orthorhombic NiGe (Pnma) / r2SCAN, harmonic / root-mean-square displacement of Ge along one axis at 298 K by r2SCAN: 0.074 Å
orthorhombic NaEr₄Ge₄ (No. 62) / r2SCAN, harmonic / root-mean-square displacement of Ge along one axis at 298 K by r2SCAN: 0.086 Å